Computed values

K3TcO4 (Pmn21) / r2SCAN / theoretical band gap 1.21 eV
FeSn3(PO4)6 (R3) / HSE06 / theoretical band gap 1.02 eV
CrO₁₂P₃V₂ (No. 15) / HSE06 / theoretical band gap 2.33 eV
BiFeO₄Sr (No. 11) / r2SCAN+U / theoretical band gap 2.91 eV
C₁₃H₁₆N₂O₄ (No. 2) / HSE06 / theoretical band gap 2.68 eV
Al₄Ir₃La₂Pt (No. 115) / r2SCAN / theoretical band gap 0.00 eV
Ag₃Br₆F₂Pt (No. 12) / HSE06 / theoretical band gap 0.05 eV
Gd₆O₁₂Se (No. 148) / HSE06 / theoretical band gap 3.69 eV